Computed values

Compound & Space group & Theory & Remark & Highest-frequency Γ mode without LO–TO splitting [1/cm] \\
\hline
InGa3P3As & Amm2 & PBEsol & without LO-TO splitting & 356 \\
AuCaSi & P4/nmm, No. 129 & MACE-MPA-0 (machine-learned potential) & without LO-TO splitting & 247 \\